First-principles data

* Ti2GaAl6 (space group C2/m, no. 12): r²SCAN resistivity times mean free path along worst axis 33.6 ×10⁻¹⁶ Ω m²
* Y2InGe2 (space group Cmmm, no. 65): r²SCAN resistivity times mean free path along worst axis 27.1 ×10⁻¹⁶ Ω m²
* Y3RhIr2ZnSn2 (space group Amm2, no. 38): r²SCAN resistivity times mean free path along worst axis 48.2 ×10⁻¹⁶ Ω m²
* HfPd12In3 (space group P4/mmm, no. 123): r²SCAN resistivity times mean free path along worst axis 30.5 ×10⁻¹⁶ Ω m²
* SrLa2Rh (space group R3m): r²SCAN resistivity times mean free path along worst axis 74.1 ×10⁻¹⁶ Ω m²
* ordered PdSn0.5Ge0.5 (space group P21/m, no. 11): r²SCAN resistivity times mean free path along worst axis 19.3 ×10⁻¹⁶ Ω m²
* Y2Pd4ZnSi3 (space group P-4m2): r²SCAN resistivity times mean free path along worst axis 22.9 ×10⁻¹⁶ Ω m²
* Ag7Al2 (space group P-3m1): r²SCAN resistivity times mean free path along worst axis 10.8 ×10⁻¹⁶ Ω m²
* Ni2Te3 (space group R-3c, no. 167): r²SCAN resistivity times mean free path along worst axis 16.4 ×10⁻¹⁶ Ω m²
* Ta4Nb2Mo (space group P-1, no. 2): r²SCAN resistivity times mean free path along worst axis 7.12 ×10⁻¹⁶ Ω m²
* CaCoP (space group P4/nmm, no. 129): r2SCAN+rVV10 resistivity times mean free path along worst axis 36.5 ×10⁻¹⁶ Ω m², spin polarisation of current 22 %
* NiCuIn4 (space group I4/mcm): r²SCAN resistivity times mean free path along worst axis 12.1 ×10⁻¹⁶ Ω m²
* La3Pt2Zn9 (space group Immm, no. 71): r²SCAN resistivity times mean free path along worst axis 32.9 ×10⁻¹⁶ Ω m²
* Pd4Pt5Zn2 (space group C2/m, no. 12): r²SCAN resistivity times mean free path along worst axis 18.7 ×10⁻¹⁶ Ω m²
* Y2Ni2B2CN (space group P4mm, no. 99): r²SCAN resistivity times mean free path along worst axis 15.6 ×10⁻¹⁶ Ω m²
* SrRu4B4 (space group P42/n): r²SCAN resistivity times mean free path along worst axis 21.4 ×10⁻¹⁶ Ω m²